| crystal | space group | method | bulk modulus [GPa] |
|---|---|---|---|
| Ta₇Pt₆ | R-3m | r2SCAN | 266 |
| Fe₆IrAl | R-3m | PBEsol | 201 |
| Sc₅MnPd₄ | P4/mmm | SevenNet-l3i5 (machine-learned potential) | 107 |
| BaCaO2 | P4/mmm | MACE-MPA-0 (machine-learned potential) | 81 |